r2SCAN+rVV10 gives Cs2RbAgCl5 (Cmc2_1) a theoretical electronic band gap of 0.00 eV.